Computed values

We ran LDA on r2SCAN+rVV10 geometries on an unsupported (111) nanosheet comprising 5 cationic layers of orthorhombic Pca21-Hf₀.₅Zr₀.₅O₂ (polar axis c, Hf and Zr in alternate planes, with 1 × (NH2⁻ added on the positive face and H⁺ added on the negative face) per 45 Å² cell) (remark: not checked against measurements) and found that its surface energy (mean of both faces, relative to the crystal and free NH3 at 0 K) is 1.21 J/m2, its energy relative to the bulk monoclinic (P21/c) phase and free NH3 at 0 K is 384.7 meV per cation, its energy of the crystal that it was cut from relative to the bulk monoclinic (P21/c) phase is 43.3 meV per cation and its energy change from the bare film (per pair of charges put on the faces, taking up NH3, negative if favorable) is -2.182 eV.
We ran PBEsol on r2SCAN+rVV10 geometries on an unsupported (110) nanosheet comprising 8 cationic layers of orthorhombic Pca21-ZrO₂ (polar axis c, with 1 H2O taken up on each face per 37 Å² cell) (remark: the same calculation in r2SCAN+rVV10 missed its lab check) and found that its surface energy (mean of both faces, relative to the crystal and free H2O at 0 K) is 0.70 J/m2 and its energy change from the bare film (per H2O taken up, negative if favorable) is -1.923 eV.
When a free-standing (010) film of 5 cation layers cut from non-polar orthorhombic (Pbcn) HfO2 (indexed on a 4.9 × 5.7 × 5.2 Å cell, bare) is calculated with one-shot HSE06 on r2SCAN+rVV10 orbitals and geometries (remark: not checked against measurements), the surface energy (mean of both faces) is 1.42 J/m2, the energy relative to the bulk monoclinic (P21/c) phase is 516.4 meV per cation and the energy of the crystal that it was cut from relative to the bulk monoclinic (P21/c) phase is 65.4 meV per cation.